{"formula": "Ga2InAsSb2", "sg": "Imm2", "case": "+4.5% uniaxial strain along [001], other dimensions held", "xc": "r²SCAN", "E_strain [meV atom⁻¹]": 14.70, "uniaxial tensile stress (negative in compression) [GPa]": 3.586}